{"compound": "O interstitial in amorphous In-Zn-O (In:Zn = 1:1)", "system": "peroxo site (q = 0 geometry), O(1)–In 2.16/2.16 Å, O(2)–Zn 2.01 Å, O(2)–In 2.23 Å", "method": "HSE06 (relaxed in HSE06)", "remark": "a learned potential made the glass; not checked against measurements, and a related check on crystals missed; the RPA puts such levels lower in energy; one site in one model", "(0/-2) thermodynamic transition level below the conduction band edge [eV]": 0.52}